Computed values

Within LDA, the (100) surface of InBi (P4/nmm) (12.2 Å film) (remark: doubtful) is found to have a mean density of states in a window of roughly ±0.2 eV centred on EF of 0.527 states/eV per atom.
DyTlSe2 (R-3m) was studied in HSE06, where its mean density of states in a window of roughly ±0.2 eV centred on EF equals 0.769 states/eV per atom, its spin polarization around the Fermi energy equals -93.61 % and its maximum local spin moment equals 4.848 μ_B.
Within r2SCAN, the (110) face of Al5Ni2Pt2Rh (P4/mmm) (film 4.2 angstroms in thickness) is found to have a mean density of states in a window of roughly ±0.2 eV centred on EF of 0.557 states/eV per atom.
Within optB88-vdW, the (101) face of IrFe5 (P4/mmm) (film 10.7 angstroms in thickness) is found to have a mean density of states in a window of roughly ±0.2 eV centred on EF of 1.058 states/eV per atom, a spin polarization around the Fermi energy of -8.43 % and a maximum local spin moment of 3.108 μ_B.
Within optB88-vdW, the (11-20) face of TaTiC (P3m1) (film 4.6 angstroms in thickness) is found to have a mean density of states in a window of roughly ±0.2 eV centred on EF of 0.785 states/eV per atom.
The (010) face of ZnCaBa (C2/m) (film 8.8 angstroms in thickness) was studied in r2SCAN+SOC, where its mean density of states in a window of roughly ±0.2 eV centred on EF equals 1.028 states/eV per atom.
Within r2SCAN+rVV10, the (110) surface of NbWO4 (I41md) (7.3 Å film) is found to have a mean density of states in a window of roughly ±0.2 eV centred on EF of 0.184 states/eV per atom.
Within PBEsol, the (110) face of Ag3NiHf2 (P4mm) (film 4.8 angstroms in thickness) is found to have a mean density of states in a window of roughly ±0.2 eV centred on EF of 0.758 states/eV per atom and a maximum local spin moment of 0.000 μ_B.